We ran HSE06 (partly with r2SCAN force constants) + T-matrix and Boltzmann transport on the Co interstitial in AlN (aluminium nitride) (charge -1, no free-carrier scattering, 1e20 defects/cm³) (remark: the same calculation in r2SCAN missed its lab check on dopants that give free carriers; the defect's scattering is probably a little low; from a small supercell, whose images affect the defect strongly) and found that its in-plane (⊥ c) lattice thermal conductivity at 300 K is 138 W/m-K and its lattice thermal conductivity along the c axis at 300 K is 138 W/m-K.
When Br migration by the interstitial mechanism in zinc-blende GaAs [F-43m] (path: the lowest for long-range travel, charge +1) is calculated with HSE06 hybrid DFT (remark: the same calculation in r2SCAN missed its lab check), the ΔVm (> 0 if the migration barrier rises under compression) is 5.0 Å^3, the rate of change of the diffusion barrier with equibiaxial tensile strain in the (001) plane, lowest value over orientations is -71 meV/%, the strain derivative of the migration barrier for biaxial strain in the (001) plane (tensile positive), maximum over orientations is 65 meV/%, the min. dE_m/dε over orientations (uniaxial stress ∥ [110], tensile ε > 0) is -36 meV/% and the upper limit over orientations of the slope of hopping barrier versus tensile strain, uniaxial loading along [110] is 34 meV/%.
When a Ta dopant on an Al site in tetragonal Al₂SbAs [P4̄m2] (an ordered alloy) is calculated with r2SCAN+rVV10 with HSE06 band edges (remark: such peaks were too low in GaN), the luminescence band maximum for radiative capture of a hole by the defect with charge 0 is 0.54 eV.
When the band of the O-H stretch of hydrogen-bonded OH bonded to two Al (one mode per cell) at the reacting site after the step O-H* + RuCp2 → O-Ru(C5H5)* + CpH on hydroxyl-covered (0001) face of alpha-Al₂O₃ with 15.3 bridged OH groups/nm² (1.4 nm² cell) is calculated with DFT (PBEsol) (remark: the product may have lower forms), the mean internuclear distance r of the bonds taking part in the stretch is 0.977 angstrom.
We ran LAK on r2SCAN geometries on an O atom (bonded to 3 In at 2.05 to 2.11 Å) in amorphous mixed oxide of indium, gallium and zinc in the atomic proportions 3:1:1 (defect-free, quenched sample 7) (remark: such values missed their lab check; a learned potential made the glass) and found that its ¹⁷O QCC (C_Q) is 5.38 MHz.
We ran r2SCAN meta-GGA on the H interstitial neighboring a missing P atom in InP (indium monophosphide) (charge +2, C3v symmetry, local vibrational mode: the highest of 2, mainly a stretch of In-H) and found that its fraction of the mode's kinetic energy localized on the defect's H atom is 0.99 and its angle of the mode eigenvector to a ⟨111⟩ axis at the defect's hydrogen atom is 0 °.
When vacancy-mediated migration of Fe in orthorhombic Mo₂C (molybdenum hemicarbide) [Pbcn] (on Mo's site, paired with a vacancy of Mo, axes a < c < b) is calculated with r2SCAN meta-GGA (remark: not checked against measurements; activation energies built on it missed their lab check), the migration barrier Em (∥ [100]) is 2.64 eV, the upper bound on the barrier to 3D long-range migration, Em is 2.69 eV and the energy of the highest solute–vacancy exchange transition state above the lowest-energy solute–vacancy pair is 1.75 eV.
When a missing Si atom neighboring a P dopant on a Si site in 3C-carborundum [F4̄3m] (3C polytype, charge -1, Cs symmetry, local vibrational mode: the 2nd highest of 3, mostly of atoms other than the defect's P, in a phonon gap) is calculated with RPBE at r2SCAN's lattice (remark: its lab check passed, but had no case like this), the harmonic vibrational wavenumber is 719 cm⁻¹.
We ran RPBE//rev-vdW-DF2 on the reaction MoCp(CO)2(NO)* + O* → Mo(cyclo[CCHCHCHCH])(CO)2(NO)* + OH* on Mo(110) precovered with 11.4 O per nm² (1.75 nm² cell) (remark: the layer rearranges into a higher form than its reference, and a lower one may exist; the layer rearranges into a lower form than its reference; the layer has a lower arrangement that the search missed) and found that its E_act vs. separately adsorbed reactants is 2.20 eV.
We ran ωB97M-V/SMD//B3LYP-D4 with no outer waters and a literature proton hydration energy on the reaction [Y(C₃H₃O₄)(H₂O)₇]²⁺ ⇌ [Y(C₃H₂O₄)(H₂O)₅]⁺ + 2 H₂O + H⁺ in aqueous solution (ligand, in any protonation state: malonate) (remark: this method missed its lab check; the method's mean absolute error on like measurements is 4.1 log units) and found that its negative base-10 logarithm of the acid dissociation constant at 25 °C is -1.0 and its ΔG°_rxn(25 °C) is -5.6 kJ mol⁻¹.
When the ligand transfer F* + SiHCl(CH3)2 → H* + SiFCl(CH3)2, which hands H to a top Zr atom (originally bonded to 5 F and 3 O) on fluorinated monoclinic ZrO2(-111), with 18.0 F per nm² (1.33 nm² cell) is calculated with r2SCAN+rVV10 (remark: not checked against measurements; the starting site has a lower form; the surface is metastable, as it has a lower form), the adsorption energy before reaction (negative if bound) is -0.63 eV, the reaction energy from the separated reactants to the adsorbed products, before desorption is 0.15 eV and the ΔE (separated reactants → separated products, most stable surface structure found) is 0.46 eV.
We ran r2SCAN ΔSCF on a vanadium dopant on a Ge site in rutile germanium oxide (charge +1, atom: Ge with 6 O at 1.86 to 1.92 Å, 2.9 Å from the defect) (remark: such values missed their lab check) and found that its Ge 2p core-level shift relative to the perfect crystal is 0.40 eV, its initial-state component of the germanium 2p XPS chemical shift, referenced to the defect-free host is 0.48 eV and its screening contribution to the Ge 2p binding-energy shift with respect to the pristine crystal is -0.08 eV.
We ran rev-vdW-DF2 on the CF₂C(O)O/Rh(100) adsorption system and found that its minimum adsorbate–surface O–Rh distance is 2.10 angstrom, its minimum adsorbate–surface C–Rh distance is 2.05 angstrom, its longest O–C bond in the adsorbed species is 1.32 angstrom, its r(C–C) within the adsorbate is 1.51 angstrom and its C–F bond length in the adsorbate is 1.36 angstrom.
We ran r2SCAN meta-GGA on an O atom (of a hydroxyl; neighbours Zn at 1.94 Å (which has 4 O), Zn at 2.07 Å (4 O), In at 2.30 Å (6 O); H at 0.985 Å; 0.99 Å from the defect) at an O vacancy holding two H (charge +2; as one H on metal and a hydroxyl; the missing O was bonded to 2 In and 2 Zn; nearest metals Zn at 1.9 Å, In at 2.2 Å, In at 2.5 Å, Zn at 2.6 Å and Ga at 3.3 Å) in amorphous mixed oxide of indium, gallium and zinc in the atomic proportions 1:1:2 (remark: not checked against measurements; a learned potential made the glass; without the cell's charged background, about 0.2 eV higher per unit of positive charge; with the core hole its sign may differ) and found that its initial-state contribution to the O 1s binding energy shift from the average over O atoms in the defect-free film is 0.95 eV and its initial-state O 1s core-level shift (CLS) from the same atom's binding energy in the pristine structure is 1.86 eV.
We ran r2SCAN meta-GGA on an In atom (bonded to 5 O; 3.59 Å from the defect) at interstitial H (charge -1; as a hydroxyl; nearest metals Ga at 2.4 Å, Zn at 2.4 Å, In at 2.7 Å, Ga at 3.0 Å and Ga at 3.0 Å) in amorphous mixed oxide of indium, gallium and zinc in the atomic proportions 1:3:2 (remark: not checked against measurements; a learned potential made the glass; metals trap two of the electrons, and in HSE06 such forms are almost never as stable as charge +1; without the cell's charged background, about 0.2 eV higher per unit of positive charge; with the core hole its sign may differ) and found that its initial-state contribution to the In 1s binding energy shift from the average over In atoms in the defect-free film is 0.35 eV and its initial-state In 1s core-level shift (CLS) from the same atom's binding energy in the pristine structure is 0.01 eV.
We ran LAK on r2SCAN geometries on an O atom (bonded to 2 In and 1 Ga; 3.57 Å from the defect) at interstitial H (charge -1; as H on metal; nearest metals Ga at 1.6 Å, Ga at 2.9 Å, In at 3.0 Å, Zn at 3.5 Å and Ga at 3.5 Å) in amorphous mixed oxide of indium, gallium and zinc in the atomic proportions 3:2:1 (remark: such values missed their lab check; a learned potential made the glass; usually not the lowest form at this charge) and found that its ¹⁷O QCC (C_Q) is 4.03 MHz.
When nickel interstitial in amorphous Ta₃N₅ (charge +1, mean over cells' lowest sites) is calculated with r2SCAN meta-GGA (remark: a learned potential made the glass), the Bader partial charge of nickel is 0.84 e and the M_tot is 1 Bohr magnetons.
We ran rev-vdW-DF2 on CO adsorbed on Ru/Si-terminated CsCl-type RuSi(110) precovered with 8.2 SiCl per nm² (0.97 nm² cell) (remark: this method missed its lab check on clean surfaces; the layer rearranges into a lower form than its reference; the search may have missed a lower arrangement of the layer; the layer is metastable) and found that its surface binding energy of the adsorbate, Eb (negative if bound) is -0.88 eV and its adsorption energy difference from the bare surface (positive if weaker) is 0.89 eV.
We ran DD-r2SCAN on S on O's site next to W on Hf's site in monoclinic HfO2 [P21/c] (in its lowest form at each charge) (remark: the supercell may bias an open shell's anisotropy; not checked against measurements) and found that its lowest principal elastic dipole moment at charge 0 (positive sign: defect expands the lattice) is -7.1 eV, its P2 (q = 0), elastic dipole tensor eigenvalue with P1 ≤ P2 ≤ P3 (positive for expansion) is 3.6 eV and its P1 in the 0 charge state (elastic dipole principal values ordered P1 ≥ P2 ≥ P3, positive for dilatation of the crystal) is 18.6 eV.
When the gas-phase reaction Cr(iPr-amd)3 → Cr(iPr-amd)2 + iPr-amd (iPr-amd: N,N'-diisopropylacetamidinato) is calculated with a collision-limit estimate on ωB97M-V//PBE0-D3(BJ) (remark: not checked against measurements), the log10 k∞ (s⁻¹), upper bound, 400 °C is -0.4.
We ran PBEsol on rescaled r2SCAN geometries on a freestanding 3 nm thick membrane with (010) surface orientation, made of orthorhombic NiSi (nickel monosilicide) [Pnma] (18 atomic layers, with 3.5 H atoms/nm² adsorbed in an ordered layer on the top face) (remark: not checked against measurements) and found that its adsorption energy per H atom relative to ½ H₂ (negative = bound, no ZPE) is -0.47 eV.
When an O atom (bonded to 1 Zn at 1.90 Å and 2 In at 1.99 to 2.08 Å; 2.9 Å from the defect's centre; 1.5 Å into the amorphous In3GaZn2O8 from the interface) at an O vacancy with added 2 H (charge +4; 2.3 Å into the amorphous In3GaZn2O8 from the interface) in a stack of amorphous Al2O3 on amorphous In3GaZn2O8 is calculated with HSE06 ΔSCF (remark: atoms' shifts narrowly missed their lab check; one small model of the interface; includes a wider rearrangement of the stack; an unsure alignment; the passivant doesn't stay bonded at the defect; the defect has rebonded away from its first site), the O 1s binding energy shift relative to the average inside the defect-free amorphous In₃GaZn₂O₈ is -0.02 eV.
When the band of the umbrella of CH3 bonded to Si (3 modes per cell) at the reacting site before the step O-SiMe3* + [AlMe2(OiPr)]2 → O-Al2Me3(OiPr)2* + SiMe4 (earlier: SiMe3(NMe2) binds at O-H and loses NMe2 as HNMe2) on α-cristobalite SiO2(101) with 4.9 single silanols per nm² (1.6 nm² cell) is calculated with rev-vdW-DF2 (remark: not checked against measurements), the infrared band strength per cell for out-of-plane polarisation is 17 km/mol.
We ran r2SCAN meta-GGA on an O atom (bonded to 3 In and 1 Ga; 3.21 Å from the defect) at an O vacancy (charge +2; the missing O was bonded to 3 In; nearest metals In at 2.4 Å, In at 2.6 Å, In at 2.8 Å, In at 2.8 Å and Ga at 2.9 Å) in amorphous In-Ga-O with In:Ga = 3:1 (remark: such values missed their lab check; a learned potential made the glass) and found that its ¹⁷O QCC (C_Q) is -2.22 MHz and its asymmetry parameter of the nuclear quadrupole interaction is 0.33.
We ran r2SCAN ΔSCF on r2SCAN+rVV10 geometries on a surface Ir atom (bonded to 9 Ir, and to Cl and Nb of the adsorbate; 1.2 Å below the adsorbate-free surface's top heavy atom) beside reacted NbCl5 (split into Cl4Nb (on Ir and O) and Cl (on Ir)) on Ir(111)-(2×2)-O (θ = 1/4, fcc sites) (coverage 0.98 per nm²) (remark: its lab check passed, but had no case like this; other products may be lower) and found that its EB(Ir 4f7/2) (EF = 0, calibrated to one experimental line) is 60.46 eV, its XPS chemical shift of Ir 4f7/2 from the substrate component is -0.35 eV, its ΔBE_initial(Ir 4f7/2) vs. substrate peak is -0.40 eV and its final-state contribution to the Ir 4f7/2 core-level shift relative to the substrate peak is 0.05 eV.
We ran r2SCAN + T-matrix and Boltzmann transport on a Hf dopant on a Si site in β-trisilicon tetranitride (charge -2, no free-carrier scattering, 1e20 defects/cm³, averaged over directions) (remark: this method missed its lab check on dopants that give free carriers; the defect's scattering is probably a little low; this method makes the pure crystal's conductivity far too high) and found that its defect contribution to the thermal resistivity at 300 K is 16 m K/kW.
When the reaction Si-Si + HCl → Si-Cl + H-Si of one molecule with one Si-Si bond in Si-rich a-SiN:H with 13 at.% H (Si₅₂N₅₆H₁₆ model) (at one 2.28 Å bond picked as typical, with the attacked Si bonded to 2 N and 2 Si, and the leaving Si to 2 N and 2 Si at angles of 86°, 102° and 119° to the bond) is calculated with r2SCAN+rVV10 (remark: the glass is a bond-switching model), the zero-point energy correction to the pre-reaction complex energy (relative to the free gas and the empty glass) is 0.07 eV.
When an O vacancy with added S (charge 0; 0.3 Å into the amorphous Al2O3 from the interface; nearest its centre are S at 0.0 Å, Al at 2.2 Å and Al at 2.4 Å) in a stack of amorphous Al₂O₃ film on amorphous InGaZnO₄ is calculated with PBEsol on HSE06 geometries (remark: atoms' shifts narrowly missed their lab check; one small model of the interface; includes a wider rearrangement of the stack), the initial-state Al 2p BE with the defect minus that without it, for one atom 2.2 Å from the defect center is -0.07 eV, the initial-state Al 2p BE with the defect minus that without it, for one atom 2.4 Å from the defect center is 0.04 eV, the initial-state In 3d core-level shift (CLS) in binding energy due to the defect for a single atom at 2.5 Å from its centre (lower in value of 2 inequivalent sites there) is 0.02 eV, the change in In 3d binding energy on introducing the defect (initial-state model, single atom, higher in value of 2 kinds of site 2.5 Å from the defect centre) is 0.46 eV, the defect-induced O 1s BE shift without final-state effects (one atom 2.9 Å from the defect center, 3rd highest signed value of the 3 site types there) is -0.37 eV and the change in O 1s binding energy on introducing the defect (initial-state model, single-atom value, 2nd highest among 3 kinds of site 2.9 Å from the defect centre) is -0.26 eV.
When In and Gd co-doped wurtzite AlN (16.7% and 16.7% of cation sites, respectively) (stress-free, one quasi-random Al32In8Gd8N48 cell, lowest unconstrained path found for polarization reversal in 48 formula units) is calculated with r2SCAN meta-GGA (remark: not checked against measurements), the switching barrier Eb is 58.1 meV per formula unit.
We ran optB88-vdW on rev-vdW-DF2 geometries on an ordered monolayer of the amine C18H39N (R-NH2 → RNH2*, R = octadecyl) on bare tetragonal SrTiO3(001), TiO2-ended (3.3 molecules per nm², 1 per cell) (remark: this kind of calculation missed its lab check; such changes were mostly too negative) and found that its work function shift relative to the uncoated surface, from the vacuum potential step in the absence of band bending is -2.09 eV.
We ran r2SCAN molecular dynamics on one impact of a neutral 5 eV H atom on free-standing single-layer hexagonal BN (incident along the normal, on a line that passes 0.71 Å from B at the top and 0.73 Å from N at the top, slab at 0 K) (remark: not checked against measurements; one trajectory, not a mean) and found that its KE of reflected H is 3.38 eV, its scattered H energy normalized to its incident energy is 67.6 %, its angle between the outgoing direction of the reflected H and the surface normal is 9 ° and its θ_scat of reflected H (measured from the incident direction) is 171 °.
We ran HSE06 on r2SCAN+rVV10 geometries on Sr-doped antipolar orthorhombic Pbca Hf₀.₅Zr₀.₅O₂ with 3.12% Sr on the cation sites and 1.56% charge-compensating O vacancies on the O sites (clamped to the polar phase's (001) plane at +1% biaxial strain, in its own lowest orientation, one quasi-random Zr16Hf15SrO63 cell) (remark: not checked against measurements) and found that its calculated energy gap (counting any defect levels) is 5.59 eV.